Calculated properties

The (100) surface plane of VNbO4 (P-421m) (7.0 Å film) was studied in r²SCAN, where its largest spin moment on one atom equals 1.720 μB.
The (001) surface plane of rhenium ditelluride (Pa-3) (13.1 Å film) was studied in vdW-DF2, where its density of states within about 0.2 eV of the Fermi level equals 0.591 states/eV per atom.
Within HSE06, a Pt-on-Ag substitution (PtAg) (10-fold site) in SrAgO2 (C2/m) (1 in 6) is found to have a calculated gap between filled and empty levels of 0.950 eV, a net spin moment of the cell of 1 μB and a largest spin moment on one atom of 0.535 μB.
A Pb-on-Si substitution (PbSi) in 1T-silicon ditelluride (P-3m1) (1 in 9) was studied in rev-vdW-DF2, where its substitution energy equals 0.27 eV.
Within GGA-PBEsol, the (100) surface plane of Mg5Se4Te (I-4m2) (8.6 Å film) is found to have an ionization potential of 5.59 eV.
Within vdW-DF3-opt1, A15 Nb3Al (Pm-3n) is found to have a density of states within about 0.4 eV of the Fermi level of 1.257 states/eV per atom.
Within HSE06, a neutral Si vacancy (site 4 of 5) in HfCo2NiSi5 (P3m1) (36-atom cell) is found to have a density of states within about 0.4 eV of the Fermi level of 0.254 states/eV per atom.
Sc2Zn (Pnma) was studied in PET-OMAD-S (machine-learned potential), where its lowest optical phonon at the zone centre (negative if imaginary) equals 82.65 cm⁻¹.
The (100) surface of Pr2NBi (P4/nmm) (4.6 Å film) was studied in r²SCAN, where its ionization potential equals 3.19 eV.
Nb2Al3Pt3 (Pmmn) was studied in r²SCAN, where its bulk modulus equals 186 GPa.
Neutral Zn on the Cu site (ZnCu) (site 1 of 4) in Cu9ZnGa2 (P4/mmm) (48-atom cell, from the pure elements) was studied in PET-OMAD-S (machine-learned potential), where its formation energy equals -0.11 eV.
Within HSE06, the (100) surface of BaMgBiH (P4/nmm) (9.4 Å film) is found to have a calculated band gap of 1.55 eV.